Calculated properties

Cs₂TeSe₂ (Cmc2₁) was studied in DFT-PBE, where its E_f equals -0.86 eV/atom.

AlGaNP (R3m) was studied in DFT-PBE, where its N(E) within ~0.2 eV of EF equals 0.157 states/eV per atom and its mean Fermi speed equals 4.752 10⁵ m/s.